Calculated properties

an isolated neutral Cr–Sb atom pair (lowest electronic state found, head-on collision, by centre-of-mass energy) was studied in scalar-relativistic MP2 (remark: not checked against measurements), where its minimum internuclear distance at a collision energy of 1 eV equals 2.018 angstrom, its minimum internuclear distance at a collision energy of 3 eV equals 1.890 angstrom, its minimum internuclear distance at a collision energy of 10 eV equals 1.670 angstrom, its minimum internuclear distance at a collision energy of 30 eV equals 1.415 angstrom and its minimum internuclear distance at a collision energy of 100 eV equals 1.124 angstrom.

an isolated neutral Ge–La atom pair (lowest electronic state found, head-on collision, by centre-of-mass energy) was studied in scalar-relativistic ωB97M-V (remark: not checked against measurements), where its minimum internuclear distance at a collision energy of 1000 eV equals 0.667 angstrom and its minimum internuclear distance at a collision energy of 3000 eV equals 0.4717 angstrom.

Within scalar-relativistic Hartree-Fock, an isolated neutral In–Pb atom pair (lowest electronic state found, head-on collision, by centre-of-mass energy) (remark: not checked against measurements; lacks spin-orbit coupling, which matters here) is found to have a minimum internuclear distance at a collision energy of 1 eV of 2.282 angstrom, a minimum internuclear distance at a collision energy of 3 eV of 2.126 angstrom, a minimum internuclear distance at a collision energy of 10 eV of 1.863 angstrom, a minimum internuclear distance at a collision energy of 30 eV of 1.586 angstrom and a minimum internuclear distance at a collision energy of 100 eV of 1.295 angstrom.

Within scalar-relativistic r2SCAN, an isolated neutral Cd–La atom pair (lowest electronic state found, head-on collision, by centre-of-mass energy) (remark: not checked against measurements; r2SCAN's free La atom has a configuration that isn't the lowest in CCSD(T)) is found to have a minimum internuclear distance at a collision energy of 1 eV of 2.418 angstrom, a minimum internuclear distance at a collision energy of 3 eV of 2.195 angstrom, a minimum internuclear distance at a collision energy of 10 eV of 1.876 angstrom, a minimum internuclear distance at a collision energy of 30 eV of 1.565 angstrom and a minimum internuclear distance at a collision energy of 100 eV of 1.243 angstrom.

Within scalar-relativistic LDA, an isolated pair of neutral C and Si atoms (lowest electronic state found, head-on collision, by centre-of-mass energy) (remark: not checked against measurements) is found to have a minimum internuclear distance at a collision energy of 1000 eV of 0.2878 angstrom and a minimum internuclear distance at a collision energy of 3000 eV of 0.1601 angstrom.

Within scalar-relativistic PBE0, a neutral Nb atom interacting with a second neutral Nb atom in vacuum (lowest electronic state found, head-on collision, by centre-of-mass energy) (remark: not checked against measurements) is found to have a minimum internuclear distance at a collision energy of 1 eV of 1.653 angstrom, a minimum internuclear distance at a collision energy of 3 eV of 1.602 angstrom, a minimum internuclear distance at a collision energy of 10 eV of 1.490 angstrom, a minimum internuclear distance at a collision energy of 30 eV of 1.334 angstrom, a minimum internuclear distance at a collision energy of 100 eV of 1.116 angstrom and a minimum internuclear distance at a collision energy of 300 eV of 0.902 angstrom.

an isolated neutral S–Ta atom pair (lowest electronic state found, head-on collision, by centre-of-mass energy) was studied in scalar-relativistic CCSD(T) (remark: not checked against measurements; lacks spin-orbit coupling, which matters here; less sure, as one determinant describes the pair poorly), where its minimum internuclear distance at a collision energy of 100 eV equals 1.048 angstrom.

an isolated neutral Li–S atom pair (lowest electronic state found, head-on collision, by centre-of-mass energy) was studied in scalar-relativistic Hartree-Fock (remark: not checked against measurements), where its minimum internuclear distance at a collision energy of 1 eV equals 1.525 angstrom, its minimum internuclear distance at a collision energy of 3 eV equals 1.401 angstrom, its minimum internuclear distance at a collision energy of 10 eV equals 1.165 angstrom, its minimum internuclear distance at a collision energy of 30 eV equals 0.864 angstrom, its minimum internuclear distance at a collision energy of 100 eV equals 0.589 angstrom and its minimum internuclear distance at a collision energy of 300 eV equals 0.3999 angstrom.

an isolated neutral Ge–W atom pair (lowest electronic state found, head-on collision, by centre-of-mass energy) was studied in scalar-relativistic ωB97M-V (remark: not checked against measurements), where its minimum internuclear distance at a collision energy of 300 eV equals 0.890 angstrom, its minimum internuclear distance at a collision energy of 1000 eV equals 0.664 angstrom and its minimum internuclear distance at a collision energy of 3000 eV equals 0.4896 angstrom.

an isolated neutral Fe–Tc atom pair (lowest electronic state found, head-on collision, by centre-of-mass energy) was studied in scalar-relativistic PBE0 (remark: not checked against measurements), where its minimum internuclear distance at a collision energy of 1 eV equals 1.747 angstrom, its minimum internuclear distance at a collision energy of 3 eV equals 1.569 angstrom, its minimum internuclear distance at a collision energy of 10 eV equals 1.390 angstrom, its minimum internuclear distance at a collision energy of 30 eV equals 1.215 angstrom, its minimum internuclear distance at a collision energy of 100 eV equals 0.997 angstrom and its minimum internuclear distance at a collision energy of 300 eV equals 0.796 angstrom.

an isolated neutral Li–Cu atom pair (lowest electronic state found, head-on collision, by centre-of-mass energy) was studied in scalar-relativistic LDA (remark: not checked against measurements), where its minimum internuclear distance at a collision energy of 1 eV equals 1.374 angstrom, its minimum internuclear distance at a collision energy of 3 eV equals 1.253 angstrom, its minimum internuclear distance at a collision energy of 10 eV equals 1.043 angstrom, its minimum internuclear distance at a collision energy of 30 eV equals 0.834 angstrom, its minimum internuclear distance at a collision energy of 100 eV equals 0.614 angstrom and its minimum internuclear distance at a collision energy of 300 eV equals 0.4226 angstrom.

an isolated neutral Ga–In atom pair (lowest electronic state found, head-on collision, by centre-of-mass energy) was studied in scalar-relativistic Hartree-Fock (remark: not checked against measurements), where its minimum internuclear distance at a collision energy of 1 eV equals 2.155 angstrom, its minimum internuclear distance at a collision energy of 3 eV equals 1.950 angstrom, its minimum internuclear distance at a collision energy of 10 eV equals 1.669 angstrom, its minimum internuclear distance at a collision energy of 30 eV equals 1.397 angstrom, its minimum internuclear distance at a collision energy of 100 eV equals 1.121 angstrom and its minimum internuclear distance at a collision energy of 300 eV equals 0.886 angstrom.